Calculated properties

HSE06 on r2SCAN geometries gives Nb on Si's site at the C core of the Lomer edge dislocation in SiC (F-43m) (Burgers vector 1/2⟨110⟩, line along ⟨110⟩, glide plane (001), core structure: 5/7 ring, one defect per 12.3 Å of line) (remark: the same calculation in r2SCAN missed its lab check in Si; the crystal between the cell's cores is strongly sheared) an Eb to the dislocation (Eb > 0 attractive), EF − E_VBM = 0.34 eV of 1.33 eV and an Eb to the dislocation (Eb > 0 attractive), EF − E_VBM = 2.18 eV of 2.05 eV.
dielectric-dependent r2SCAN hybrid on r2SCAN geometries predicts that substitutional In on the Cd site at the Te-core 30° Shockley partial in CdTe (#216) (b = (1/6)⟨112⟩, line along ⟨110⟩, gliding on (111), most stable core structure found, 18.5 Å of dislocation line per defect) (remark: the same calculation in r2SCAN missed its lab check in Si; includes the potential of a charged line, which depends on the cell) has a defect–dislocation binding energy for q = +1, positive for attraction of 0.52 eV.
r2SCAN meta-GGA predicts that interstitial Be at the As core of the 30° Shockley partial in BAs (F-43m) (Burgers vector 1/6⟨112⟩, line along ⟨110⟩, glide plane (111), core structure: glide set, with its core atoms paired along the line, one defect per 13.5 Å of line) (remark: this method missed its lab check in Si; the clean dislocation would itself be charged) has a defect–dislocation binding energy at midgap EF, q = 0 at the core and q = +2 in the bulk, positive for attraction of 2.31 eV.
HSE06 on r2SCAN geometries predicts that Au on Ga's site at the As core of the perfect 60° dislocation in GaAs (#216) (Burgers vector 1/2⟨110⟩, line along ⟨110⟩, glide plane (111), core structure: glide set, with a 5/7 ring and a single period, one defect per 16.0 Å of line) (remark: the same calculation in r2SCAN missed its lab check in Si) has an Eb to the dislocation (Eb > 0 attractive), EF − E_VBM = 0.17 eV of 2.07 eV and an Eb to the dislocation (Eb > 0 attractive), EF − E_VBM = 1.08 eV of 0.78 eV.
dielectric-dependent r2SCAN hybrid on r2SCAN geometries predicts that K interstitial at the 90° Shockley partial dislocation in Si (#227) (Burgers vector 1/6⟨112⟩, line along ⟨110⟩, glide plane (111), core structure: glide set, with the single-period reconstruction, one defect per 15.4 Å of line) (remark: the same calculation in r2SCAN missed its lab check; the clean core has a lower form, which was corrected for) has a defect–dislocation binding energy for q = +1, positive for attraction of 2.93 eV.
HSE06 on r2SCAN geometries predicts that Zn-site Al at a c-type TSD in ZnO (#186) (b = [0001], line direction [0001], lowest-energy core found, one defect every 10.4 Å along the line) (remark: the same calculation in r2SCAN missed its lab check in Si) has a defect–dislocation binding energy for q = +1, positive for attraction of 0.30 eV.
r2SCAN meta-GGA gives substitutional Te on the Ge site at the Lomer dislocation core in Ge (#227) (Burgers vector 1/2⟨110⟩, line along ⟨110⟩, glide plane (001), core structure: 5/7 ring, one defect per 16.1 Å of line) (remark: this method missed its lab check in Si; the clean dislocation would itself be charged; the crystal between the cell's cores is strongly sheared) a dislocation binding energy (positive = attractive), EF at 12% of the gap above the VBM, charge +1 at the core and +2 in the bulk of 0.83 eV.
DFT (PBEsol) gives interstitial fluorine at the prism-plane ⟨a⟩-type edge dislocation in Zr (#194) (b = 1/3⟨11-20⟩, line direction [0001], slip plane (1-100), one defect per 10.2 Å of dislocation line) (remark: the same calculation in r2SCAN missed its lab check in other metals) a binding energy to the dislocation (positive = attractive) of 0.19 eV.
r2SCAN meta-GGA predicts that Ti on Al's site at the threading screw (c-type) dislocation in AlN (P63mc) (Burgers vector [0001], line along [0001], lowest core structure found, one defect per 10.0 Å of line) (remark: this method missed its lab check in Si) has a defect–dislocation binding energy at midgap EF, q = 0 at the core and q = +1 in the bulk, positive for attraction of 1.28 eV, a defect–dislocation binding energy for q = +1, positive for attraction of 1.22 eV, a defect–dislocation binding energy for q = 0, positive for attraction of 2.05 eV and a defect–dislocation binding energy for q = -1, positive for attraction of 3.74 eV.
DFT (PBEsol) predicts that substitutional In (Ta site) at the 1/2⟨111⟩ dislocation of edge character in Ta (#229) (slip vector 1/2⟨111⟩ on (110), line sense along ⟨112⟩, one defect per 8.0 Å of dislocation length) (remark: the same calculation in r2SCAN missed its lab check) has a binding energy to the dislocation (positive = attractive) of 0.20 eV.
dielectric-dependent r2SCAN hybrid on r2SCAN geometries gives B substituting for Ga at an a-type threading edge dislocation (TED) in GaN (#186) (Burgers vector 1/3⟨11-20⟩, line along [0001], glide plane (1-100), core structure: 5/7 ring, one defect per 10.4 Å of line) (remark: the same calculation in r2SCAN missed its lab check in Si) a defect–dislocation binding energy for q = 0, positive for attraction of 3.04 eV.
r2SCAN meta-GGA predicts that a vacant In site at the In-core 30° Shockley partial dislocation in InP (#216) (Burgers vector 1/6⟨112⟩, line along ⟨110⟩, glide plane (111), core structure: glide set, with its core atoms paired along the line, one defect per 16.7 Å of line) (remark: this method missed its lab check in Si; the core shifts or is rebuilt, so it depends on the defects' spacing; includes the potential of a charged line, which depends on the cell; a neighbour fills the vacancy at the core or in the bulk) has a defect–dislocation binding energy for q = +1, positive for attraction of 1.93 eV.